DFT results

Within r2SCAN+rVV10, the reaction Si-O + NH3 → Si-NH2 + H-O of one molecule with one Si-O bond in densified amorphous SiO2 (at one 1.62 Å bond picked as typical, with the attacked Si bonded to 4 O, and the leaving O to 2 Si at an angle of 137° to the bond) (remark: the glass is a bond-switching model; the attacked bond doesn't fully break) is found to have a zero-point correction to E_TS, with the free gas and the empty glass as reference of 0.01 eV.

Within r2SCAN+rVV10, the etch step (*Ge)GeBr3 + Br(g) → *Ge• + GeBr4(g) (Br• breaking the last Ge-Ge back bond; once the site has reacted with 2 HBr) on Ge(100)-(2×1) passivated with one H per dimer atom (two per dimer) (1.28 nm² surface cell) (remark: its electronic state is in doubt; without the halogen atom's spin-orbit coupling) is found to have a zero-point vibrational energy correction to the TS energy, with separated reactants as the zero of energy of 0.00 eV.

The reaction Al-O + NH3 → Al-NH2 + H-O of one molecule with one Al-O bond in amorphous-phase LaAlO3 (one representative 1.81 Å bond forming angles of 94°, 97° and 158° at O, with 4 O ligands on the attacked Al and 2 Al and 2 La on the leaving O) was studied in r2SCAN+rVV10 (remark: a learned potential made the glass; other bonds change too; rough, as the saddle's unstable mode wasn't resolved; the attacked bond doesn't fully break), where its zero-point correction to E_TS, with the free gas and the empty glass as reference equals 0.09 eV.

The reaction Se-Se + HCl → Se-Cl + H-Se of one molecule with one Se-Se bond in amorphous-phase As2Se3 (one bond, 2.36 Å, low-TS site, attacked Se: 1 Se, 1 As, leaving Se: 1 Se, 1 As, at 99° to the bond) was studied in r2SCAN+rVV10 (remark: a learned potential made the glass; other bonds change too; the highest of 2 saddles; rough, as the saddle's unstable mode wasn't resolved; a higher saddle may lie on the way), where its zero-point correction to E_TS, with the free gas and the empty glass as reference equals 0.02 eV.